r2SCAN+rVV10 predicts that Cs₂Cu₂TiSnO₆ in P2₁/m has a formation energy from the elements of -1.85 eV/atom.

r2SCAN+rVV10 gives RbKTi₄W₁₀Bi₂ in P4mm (spin polarization neglected) a formation energy from the elements of -0.10 eV/atom.